Compound  Symmetry  Case  Theory  Remark  Spin population summed over all Li atoms [electrons]  Spin population summed over all O atoms [electrons]  Spin population summed over all Zr atoms [electrons]
monoclinic ZrO2  P21/c  Li_Zr defect, charge state -2, total spin 1/2, approximate point group C1  HSE06  this charge is never the stable one  0.00  1.03  -0.03